First-principles data

| Crystal | Symmetry | Theory | Remark | Energy of formation [eV per atom] |
|---|---|---|---|---|
| ordered TaW0.5Mo0.5P2 | P-6m2 | DFT (PBEsol) | - | -0.81 |
| PbSn4Te5 | I4/m | r2SCAN meta-GGA | - | -0.31 |
| N2TiV3 | Imma | PET-OMAD-S (machine-learned potential) | - | -1.18 |
| In4GeS3 | Pmmn | r²SCAN+SOC | doubtful: it includes the strain energy of another functional's geometry | -0.43 |
| InMg7Sn2 | I4/mmm | MS-B86bl | doubtful: it includes the strain energy of another functional's geometry | -0.12 |
| Mg4PdZn2 | R-3m | DFT (PBEsol) | - | -0.23 |
| Cd3PbSSeTe2 | Fmmm | r2SCAN meta-GGA | - | -0.49 |
| Nb2Ni | I4/mcm | OFR2 | doubtful: it includes the strain energy of another functional's geometry | -0.18 |
| CoGe3Ni2PdZr2 | Amm2 | r2SCAN meta-GGA | - | -0.57 |
| Pt2RuSc3 | P-3m1 | PET-OMAD-S (machine-learned potential) | - | -1.02 |
| Co3O6Rb | C2/m | DFT (PBEsol) | - | -1.27 |
| BaScSn | P4/nmm | r2SCAN meta-GGA | - | -0.69 |
| GeHf | Cmcm | HSE06 hybrid DFT | doubtful: it includes the strain energy of another functional's geometry | -0.70 |
| CaSb | P63/mmc | GAM | - | -0.48 |
| CaGe2PdPt | P4/nmm | DFT (PBEsol) | - | -0.79 |
| Hf3O8Sn | P2 | DFT (PBEsol) | - | -3.17 |
| AgInSr3 | Cmcm | PET-MAD-S 1.6 (machine-learned potential) | - | -0.33 |
| CGe5PbSi4Sn | R3 | r2SCAN meta-GGA | - | 0.30 |
| scheelite-type lutetium orthovanadate | I41/a | WC | doubtful: it includes the strain energy of another functional's geometry | -3.11 |
| ordered NaAl0.25Ga0.75PH | Cm | PET-MAD-S 1.6+D3(BJ) (machine-learned potential) | - | -0.50 |
| AsLa2Se | I41/amd | PET-OMAD-S (machine-learned potential) | - | -1.70 |
| GeHfO6Zn2 | R3 | rMS-RPBEl | - | -1.88 |
| MnCr2TeO8 | Cmmm | r2SCAN meta-GGA | not the ground state | -1.87 |
| ordered TlO3Br0.5Cl0.5 | R3m | HSE06 hybrid DFT | - | -0.18 |